Calculated properties

At the HSE06 hybrid DFT level, the (11-20) surface of SrPdSb (space group P63/mmc) (4.5 Å film) shows a DOS within ~0.4 eV of E_F of 0.662 states/eV per atom.
At the r2SCAN meta-GGA level, a neutral Ru vacancy (14-fold site) in Ru2RhNi2Al5 (space group P4mm) (40-atom cell) shows a DOS within ~0.4 eV of E_F of 0.387 states/eV per atom.
According to r2SCAN meta-GGA, ZnAg₄ (space group C2/m) has a DOS within ~0.4 eV of E_F of 0.251 states/eV per atom.
At the r2SCAN meta-GGA level, CoSe (space group P3̄m1) shows a DOS within ~0.4 eV of E_F of 0.930 states/eV per atom.
At the vdW-DF3-opt2 level, a Cd-for-Au substitution (CdAu) in AuCo₂Si₄ (space group R3̄m) (1-in-4 replacement) shows a DOS within ~0.4 eV of E_F of 0.369 states/eV per atom.
According to DFT-LDA, Sc6GeTe5 (space group C2/m) has a DOS within ~0.4 eV of E_F of 0.586 states/eV per atom.
According to HSE06 hybrid DFT, a neutral Se vacancy (VSe) (site 1 of 4) in a sheet of TaZr₃Se₈ (36 atoms/cell) has a DOS within ~0.4 eV of E_F of 0.238 states/eV per atom.
At the optPBE-vdW level, AlInScY (space group P4mm) shows a DOS within ~0.4 eV of E_F of 0.640 states/eV per atom.
According to DFT (PBEsol), a neutral In interstitial in Ca2AgIn8 (space group P4/mmm) (44-atom cell) has a DOS within ~0.4 eV of E_F of 0.406 states/eV per atom.
At the HISS level, a neutral Pt antisite on the Mg site (PtMg) in AlCuPtY₃Mg₃ (space group P3) (27 atoms/cell) shows a DOS within ~0.4 eV of E_F of 0.550 states/eV per atom.
At the optB88-vdW level, Mg5PdZn2 (space group Fmmm) shows a DOS within ~0.4 eV of E_F of 0.308 states/eV per atom.
At the vdW-DF-cx level, ZnSr₂LaBa (space group Cmcm) shows a DOS within ~0.4 eV of E_F of 1.156 states/eV per atom.
At the TASK level, a Nb-for-Pd substitution (NbPd) in PdTiGe (space group P6̄2m) (doped with 11.1% niobium) shows a DOS within ~0.4 eV of E_F of 0.511 states/eV per atom.
According to HSE12s, a neutral Al antisite on the Ni site (AlNi) (4-fold site) in Al₂Ni₂Y (space group I4/mmm) (30 atoms/cell) has a DOS within ~0.4 eV of E_F of 0.533 states/eV per atom.
At the DFT-LDA level, a neutral In vacancy (VIn) (next to 4 In, 7 Mg and 1 Zn) in ordered Mg₀.₈Zn₀.₂In (space group P1̄) (30 atoms/cell) shows a DOS within ~0.4 eV of E_F of 0.392 states/eV per atom.
At the BLYP level, CoRuLaB₂ (space group I4̄m2) shows a DOS within ~0.4 eV of E_F of 0.473 states/eV per atom.